{"formula": "Zn4S3Se", "sg": "P3m1", "case": "ε_[0001] = +1%, uniaxial", "xc": "PET-MAD-S 1.6 (machine-learned potential)", "strain energy per atom [meV atom⁻¹]": 0.773, "longitudinal stress in uniaxial tension (+) or compression (−) [GPa]": 1.188}
{"formula": "brookite TiO2", "sg": "Pbca", "case": "+1.8% shear strain between [010] and [001]", "xc": "Buckingham (force field)", "strain energy per atom [meV atom⁻¹]": 1.691, "τ_shear [GPa]": 2.843}